Q: What does r2SCAN+U+rVV10 give for Na₂HgMnBr₆ (R3)?
A: The 5d orbital population per Hg atom (occupied states) is 10, the occupied Hg 5d band center relative to the valence band maximum is -5.90 eV, the 3d orbital population per Mn atom (occupied states) is 5.2, the occupied Mn 3d band center relative to the valence band maximum is -3.33 eV, the 4p orbital population per Br atom (occupied states) is 5.6 and the occupied Br 4p band center relative to the valence band maximum is -1.80 eV.

Q: What does r2SCAN give for Ti₂AuSn (I4/mmm)?
A: The magnetic moment is 0.00 μ_B/atom.

Task: estimate the r2SCAN+rVV10 result for SrCa₈Sb₆ (R3̄).
Answer: Sb NQCC (absolute value) 34.9 MHz and Sb NQR frequency ν_NQR (highest line) 9.45 MHz

Q: What does r2SCAN+rVV10 give for KCdPdCl₆ (C2)?
A: The average Bader charge of K is 0.87 e, the average Bader charge of Cd is 1.22 e, the average Bader charge of Pd is 0.98 e and the average Bader charge of Cl is -0.51 e.

Task: estimate the r2SCAN result for Rh₁₂Si₅ (I4/m).
Answer: average Bader charge of Rh -0.42 e and average Bader charge of Si 1.01 e

Q: What does r2SCAN+rVV10 give for C₇H₇N₅ (P2₁/c)?
A: The electron effective mass is 2.90 m₀.

Task: estimate the r2SCAN result for La2Pd5Sn (I4mm).
Answer: unscreened Drude plasma frequency ħω_p 1.76 eV, lowest principal unscreened plasma frequency 1.60 eV, first (lowest) plasmon energy 11.15 eV, plasmonic FOM (−Re ε/Im ε) at 633 nm 0.07, total solar absorptance of an opaque surface 44 % and visible transmittance T_vis at a film thickness of 10 nm 28 %

Task: estimate the r2SCAN result for Sc₄Au₃Ge (R3̄m).
Answer: plasma energy ħω_p 3.56 eV, root-mean-square Fermi velocity 4.19 ×10⁵ m/s, ρ0λ product 18.7 ×10⁻¹⁶ Ω m², minimum plasma frequency 3.54 eV, maximum Drude plasma frequency 3.58 eV and best-axis ρλ 18.5 ×10⁻¹⁶ Ω m²

Q: What does r2SCAN give for Y₃ScCSb₂ (Immm)?
A: The magnitude of the Sc spin magnetic moment with spin-orbit coupling is 0.19 Bohr magnetons and the total spin magnetization with SOC is 1.35 μB per formula unit.

Q: What does r2SCAN give for Sc₄Cd₃Al (P4/mmm)?
A: The Al-site Vzz is -0.58 ×10²¹ V/m², the EFG asymmetry parameter η at the Al site is 0.00, the Al NQCC (absolute value) is 2.04 MHz and the Al NQR frequency ν_NQR (highest line) is 0.613 MHz.

Q: What does r2SCAN give for Ba4SrAu4 (C2/m)?
A: The R at λ = 450 nm is 72 %, the R at λ = 550 nm is 72 %, the R at λ = 633 nm is 67 % and the R at λ = 650 nm is 67 %.

Task: estimate the r2SCAN result for Cu₂ZrTeSeS (C2/m).
Answer: calculated electronic band gap 0.18 eV